Simulation summary

Formula & Symmetry & Case & Method & Remark & Result \\
\hline
aqueous cleavage of the Si-C bond of Si(OH)3-C6H5 (a cluster model of a low-k film, as made or after a plasma) by HF2⁻ & - & 3 additional explicit H₂O, etchant at 1 mol L⁻¹, associative reaction path & ωB97M-V/C-PCM//B3LYP-D4 & this method missed its lab check & Gibbs energy barrier at 25 °C (largest rise from the reactants or any minimum reached first) 127.2 kJ/mol; log10 of the Eyring rate per bond in s⁻¹ (25 °C, 1 mol/L of etchant) -9.5 \\
cobalt (Co) & P6_3/mmc, no. 194 & free-standing 1.84 nm thick (11-20) film, 15-layer slab at 300 K, current in the [1-100] direction & PBEsol & not checked against measurements; a lower magnetic state may have been missed & ballistic conductance per width (Fermi level shifted by -0.2 eV) 19.4 G₀/nm; ballistic conductance per width (Fermi level shifted by -0.1 eV) 19.0 G₀/nm; ballistic conductance per width (Fermi level shifted by +0.1 eV) 18.8 G₀/nm; ballistic conductance per width (Fermi level shifted by +0.2 eV) 19.3 G₀/nm \\
amorphous SiOCN with 11 at.% H (Si40O40N18C10H14 model) & - & reaction Si-N + HBr → Si-Br + H-N of one molecule with one Si-N bond, for cleavage of one representative 1.74 Å bond between the attacked Si, bound to 3 O and 1 N, and the leaving N, bridging 1 H and 2 Si at 107° and 139° to the bond & r²SCAN+rVV10 & this method missed its lab check on reaction energies; the glass is a bond-switching model; the attacked bond doesn't fully break & free energy of reaction (each gas at 1 bar, 25 °C) 1.64 eV; free energy of reaction (each gas at 1 bar, 400 °C) 2.24 eV; free energy of reaction (each gas at 1 bar, 900 °C) 3.01 eV \\
Ru(0001), with a quarter layer of O in hcp hollows (2×2) & - & band of the C-H stretch of CH2 bonded to C and Ru (the lower in wavenumber of 2 such; one mode per cell) at the reacting site after the step Pt(MeCp)Me3 → C9H15Pt* + H* (Pt(MeCp)Me3 dissociates at a C-H bond of the ring's methyl), 1.0 nm² cell & PBEsol & the product may have lower forms & mean length of the stretching bonds 1.114 Å \\
N dangling bond (backed by three Si) with added F near the interface of Si3N4 on Si(111) & - & in the amorphous Si3N4, 5.1 Å away from interface 1 & HSE06 & one site in one model; the site was built around H, so may be tight; a lower structure may be missing; not checked against measurements & passivation reaction energy (negative if exothermic) exchanging atoms with F2 molecules (Fermi level at mid-gap of Si) 0.64 eV; passivation reaction energy (negative if exothermic) from HF, releasing 1/2 H2 (Fermi level at mid-gap of Si) 3.54 eV \\
m-ZrO2 (001) slab in vacuum (P21/c, 6 cation layers) & - & p(2×1), clean surfaces, 1 substitutional La at Zr sites with 1 F at O sites per 54 Å² cell, dopants in the second cation layer from the surface & r²SCAN+rVV10 & not checked against measurements & mean change on doping in the bond vectors of cation layer 1 (counted from the face near the dopants) 0.13 Å; mean change on doping in the bond vectors of cation layer 2 (counted from the face near the dopants) 0.20 Å; mean change on doping in the bond vectors of cation layer 3 (counted from the face near the dopants) 0.12 Å; mean change on doping in the bond vectors of cation layer 4 (counted from the face near the dopants) 0.04 Å; mean change on doping in the bond vectors of cation layer 5 (counted from the face near the dopants) 0.02 Å; mean change on doping in the bond vectors of cation layer 6 (counted from the face near the dopants) 0.02 Å \\
cubic TaN(100) + 15.6 F/nm² (adsorbed on the bare surface) & - & removal of one surface atom as TaF(g), 0.77 nm² supercell & rev-vdW-DF2//r²SCAN+rVV10 & not checked against measurements; a rebuilt layer, which a real surface needn't reach; an upper bound; r2SCAN+rVV10's magnetism here may be an artefact; the slab may be too thin; the starting surface has a lower form & removal energy (at the easiest site found, with any ligands taken from the surface) 8.00 eV \\
amorphous indium gallium oxide with an atomic In:Ga ratio of 2:1 & - & Ga atom (bonded to 4 O; to 5 O without the defect; 2.51 Å from the defect) at an O vacancy with one H 2.6 Å away (charge -1; as H on metal; the missing O was bonded to 3 In and 1 Ga; the metals nearest to the vacant site are In at 1.7 Å, Ga at 2.2 Å, In at 2.2 Å, Ga at 2.5 Å and Ga at 3.5 Å) & LAK on r²SCAN geometries & such values missed their lab check; a learned potential made the glass; metals trap two of the electrons, and in HSE06 such forms are almost never as stable as charge +1 & quadrupole coupling C_Q of ⁷¹Ga -25.1 MHz \\
AlN(10-10) surface with every top-layer Al capped by one NH2 and every top-layer N capped by one H & - & reaction N-AlMe(OiPr)* + NH2 → N-Al(NH2)(OiPr)* + Me (ligand's substitution by a radical; following N-H* + AlMe2(OiPr) → N-AlMe(OiPr)* + CH4; the grafted Al is bonded to one N and one NH2 of the surface), 0.93 nm² supercell & rev-vdW-DF2//r²SCAN+rVV10 & not checked against measurements & activation barrier (from the adsorbed state) 1.08 eV; transition-state energy (relative to the separated reactants) 0.66 eV; reverse barrier (from the adsorbed products) 2.08 eV \\
a-InGaZnO4 (6.9 OH/nm²) & - & band of the rock of CH3 bonded to N (mixed with the umbrella of CH3 bonded to Si; the highest in wavenumber of 4 such; one mode per cell) at the reacting site before the step O-H* + O-SiMe2(NMe2)* → (O)2SiMe2* + HNMe2 (earlier: SiMe2(NMe2)2 binds at O-H and loses NMe2 as HNMe2), 1.2 nm² surface cell & PBEsol & not checked against measurements; one small patch, and a learned potential made the glass; rough, from few k-points & infrared intensity (per cell, summed over both in-plane directions) 18 km/mol \\
tantalum (Ta) & Im-3m, no. 229 & Ge on Ta's site at the ⟨100⟩ edge dislocation, ⟨100⟩(011) slip system, dislocation line along ⟨011⟩, one defect every 9.3 Å along the dislocation & PBEsol & - & distance from Ge to its nearest atom (in the bulk) 2.85 Å; Löwdin charge of Ge (in the bulk) -0.45 e \\
gallium nitride (GaN) & - & K_{Ga} center, charge +1, spin 3/2, about Cs symmetry, nucleus: Ga with 4 N at 1.92 to 1.94 Å, 1.94 Å from the atom with the most spin, mean of 4 alike & HSE06 & a state with opposed spins is lower; the ground state is unsure & quadrupole coupling eQVzz/h of ⁶⁹Ga 16.2 MHz; field-gradient asymmetry η 0.80; net spin on the atom (in its Voronoi cell) -0.007 electrons; net s spin on the atom (in its PAW sphere) -0.005 electrons; net p spin on the atom (in its PAW sphere) -0.013 electrons; net d spin on the atom (in its PAW sphere) 0.008 electrons \\
first intermediate in the aqueous cleavage of the Si-Ge bond of Si(OH)-Ge at a corner of a ten-atom cage cut from silicon and capped with H, as on a (111) face, with Si elsewhere (a cluster model of SiGe) by F⁻ & - & 3 further explicit waters, etchant at 1 mol/L, associative path; at this point: adduct & B3LYP-D4/C-PCM & - & Si-Ge distance (bond to the leaving group) 2.977 Å; Si-F distance (new bond) 1.700 Å; angle between the new bond and the bond to the leaving group 177 degrees \\
LaCl3 surface with (10-10) orientation & - & top La atom (originally bonded to 8 Cl) carrying 1 OCH3 (the surface has 1 Cl fewer), 1.96 nm² supercell & r²SCAN+rVV10 & - & Bader charge of the La atom 2.16 e; total Bader charge of the ligands -0.68 e; outward displacement of the La atom -0.01 Å; length of the La atom's shortest bond to the surface 2.89 Å; number of the La atom's remaining bonds to the surface 7 \\
C & Fd-3m & S on C's site, charge -1, spin 1/2, about C2v symmetry, nucleus: C with 4 C at 1.53 to 1.56 Å, 3.07 Å from the atom with the most spin, mean of 4 alike & HSE06 & probably depends on the cell's size & isotropic ¹³C hyperfine coupling a 26.0 MHz; axial ¹³C hyperfine coupling b (A∥ = a + 2b) 0.73 MHz; net spin on the atom (in its Voronoi cell) 0.008 electrons; net s spin on the atom (in its PAW sphere) 0.003 electrons; net p spin on the atom (in its PAW sphere) 0.003 electrons \\
tantalum disilicide (TaSi2) & P6_222, no. 180 & dissolved Nb, chemical-potential range limited by precipitation of the pure elements or by vacancies forming spontaneously, without other compounds as competing phases & PBEsol on r²SCAN geometries & not checked against measurements & equilibrium activation energy of diffusion as an interstitial, from its most stable site (Ta-rich) 6.59 eV; equilibrium activation energy of diffusion as an interstitial, from its most stable site (Si-rich) 8.34 eV \\
regular Si-O bond in the near-interface region of SiO2 on the (001) surface of Si0.5Ge0.5 strained to Si & - & 0.6 Å into the Si0.5Ge0.5 from interface 1, total charge 0, reaction: Si-O + NH3 → Si-NH2 + H-O & HISS & one path at one site in one model; the bonds that change differ from those named; not checked against measurements & energy of the initial state relative to the neutral site alone and NH3 in the gas 0.53 eV; energy of the transition state relative to the neutral site alone and NH3 in the gas 2.29 eV; energy of the final state relative to the neutral site alone and NH3 in the gas 1.97 eV \\
AlF3 & - & recoiling Al atom, α-AlF3 structure, bonded to 6 F, 176-atom cell at 0 K, kicked along [-0.73 1 -0.27 0.68], 43° from pointing at a bonded neighbour, on a line that passes 0.8 Å from the F atom 3.6 Å ahead, one trajectory after a recoil of 29.7 eV & HSE06 on r²SCAN geometries & not checked against measurements & energy stored in the relaxed damage 6.55 eV \\
adlayer of MeCp on Al-terminated D023-ZrAl3(110) & - & supercell area of 2.45 nm² & optB88-vdW//rev-vdW-DF2 & not checked against measurements & mean formation energy per adsorbate (2.9 per nm², against CH4(g) and H2(g)) 5.38 eV; mean formation energy per adsorbate (4.1 per nm², against CH4(g) and H2(g)) 5.61 eV; mean formation energy per adsorbate (4.5 per nm², against CH4(g) and H2(g)) 5.88 eV \\
wurtzite ZnO & P63mc & Li on Zn's site next to a vacancy of Zn, charge -1, spin 1, about C1 symmetry & r²SCAN on HSE06 geometries & - & net spin on all the Li atoms 0.00 electrons; net spin on all the O atoms 1.88 electrons; net spin on all the Zn atoms 0.12 electrons \\
the gas-phase dissociative ionization e⁻ + Pt(OH)(acac) → Pt(acac)⁺ + OH + 2 e⁻ & - & acac: acetylacetonato & r²SCAN-D4//ωB97X-D3(BJ) & not checked against measurements & thermochemical threshold energy at 0 K 10.60 eV \\
oxygen interstitial (O_i) in amorphous Ga-Zn oxide with Ga:Zn = 1:1 & - & E_F = E_CBM, μ = ½E(O2) & DD-PBE0 & a learned potential made the glass; not checked against measurements, and a related check on crystals missed & standard deviation over sites of the formation energy (charge 0) 0.20 eV; standard deviation over sites of the formation energy (charge -2) 0.46 eV \\
perovskite cell of 8 SrZrO3 units with 1 of its strontium atoms replaced by cadmium & - & zero-stress equilibrium, Pm structure & DD-PBE0 on r²SCAN+rVV10 geometries & not checked against measurements & computed band gap 5.67 eV \\
a-GeS2 & - & one HCl molecule, at the bottleneck of one simulation cell, centered 2.37 Å from the nearest atom of the unperturbed glass, shortest guest–host contact H···S 2.01 Å & r²SCAN on r²SCAN+rVV10 geometries & not checked against measurements; a learned potential made the glass; for the intact gas, which may also react with the glass & barrier to permeation (highest point of the easiest path through the glass, relative to the free gas) 0.59 eV; barrier to diffusion (highest point of the easiest path through the glass, relative to the lowest site) 0.69 eV \\